Computed values

ordered Ge₀.₅Si₀.₅O₂ in Cc was studied in PBEsol+D3 (remark: doubtful: it includes the strain energy of another functional's geometry), where its energy measured from that of the Cm ordering with an unlike-pair fraction of 75% equals -2.172 meV atom⁻¹.
Within PW91, TaNbCN in Pmm2 (remark: doubtful: it includes the strain energy of another functional's geometry) is found to have an energy measured from that of the Cm ordering with an unlike-pair fraction of 75% of -0.807 meV atom⁻¹.